Calculated properties

half-Heusler MnIrSb / PBEsol / currents spin polarisation towards the majority 94 %